First-principles data

Within r2SCAN+rVV10, rhombohedral BaThSb₂ (space group R3̄m) is found to have a V/N of 37.5 Å³ per atom.
monoclinic Y₂AlSiC (space group P2₁/m) was studied in r²SCAN, where its DOS(EF) equals 0.34 per eV per atom.
tetragonal La₂MgNi₃Sn₄ (space group P4̄m2) was studied in r²SCAN, where its unscreened free-carrier plasma energy ħω_p equals 4.07 eV, its lowest principal unscreened plasma frequency equals 3.12 eV, its lowest plasmon energy equals 13.49 eV, its αs (opaque sample) equals 48 %, its visible transmittance T_vis at a film thickness of 10 nm equals 30 % and its width of the hyperbolic region equals 0.00 eV.
Within r2SCAN+rVV10, triclinic NH₄CuWSe₄ (space group P1) is found to have a conduction-band density-of-states effective mass of 2.5 m_e, an effective density of states in the conduction band at 300 K of 9.8e+19 cm⁻³, a ΔE to next CB of 0.20 eV, a hole effective mass of 1.5 m_e, a density of states effective mass of holes of 2.4 m_e and a hole effective density of states (Nv) at 300 K of 9.5e+19 cm⁻³.
tetragonal Ca₂Au₃AlGe₄ (space group P4̄m2) was studied in r²SCAN, where its DOS(EF) equals 0.23 per eV per atom.
Within r²SCAN, BaAu2Zn3 (space group C2/m) is found to have a bulk modulus of 60 GPa.
delta-GeS₂ was studied in r2SCAN+rVV10, where its Vzz at the Ge nucleus equals 1.12 ×10²¹ V/m², its EFG asymmetry parameter η at the Ge site equals 0.69, its absolute value of the nuclear quadrupole coupling constant of germanium equals 5.33 MHz and its highest Ge NQR frequency equals 0.853 MHz.
Within r²SCAN, triclinic LaAg(SO₄)₂ (space group P1̄) is found to have a mean Bader basin volume V_Bader of Ag of 18.1 Å3, a mean Bader basin volume V_Bader of La of 17.6 Å3, a mean Bader basin volume V_Bader of S of 3.5 Å3 and a mean Bader basin volume V_Bader of O of 13.9 Å3.
Within r²SCAN, Mn3Fe (space group Cmmm) is found to have an ε2^inter(3 eV) of 14 and an ε2^inter(5 eV) of 7.8.
Within r2SCAN + SOC, tetragonal HfMnRh₂ (space group P4/mmm) is found to have a magnetic anisotropy constant K of -0.68 MJ/m³, an E_MAE of -0.26 meV per magnetic atom and a spin magnetization of 0.89 T.
Within r²SCAN, tetragonal Hf₃NbZn₂ (space group P4/mmm) is found to have a worst-axis ρ0λ of 33.2 ×10⁻¹⁶ Ω m².
Within r2SCAN+U shifted to the HSE06 gap, Ca2TiReO6 (space group P21/m) is found to have a refractive index in the long-wavelength limit of 2.58, an electronic part of the relative permittivity (εel) of 6.66, a n(589 nm) of 3.14, a long-wavelength refractive-index anisotropy of 0.136, a refractive-index anisotropy at 589 nm of 0.298 and an absorption threshold for vertical transitions at α = 1 μm⁻¹ of 2.46 eV.